Simulation summary

Compound; Symmetry; Functional; Remark; Enthalpy of mixing ΔH_mix from the Pmm2 end members YTiPd6 and YTiCu6 [meV atom⁻¹]
YTiCu5Pd; Pmm2; WC; doubtful: it includes the strain energy of another functional's geometry; -8.846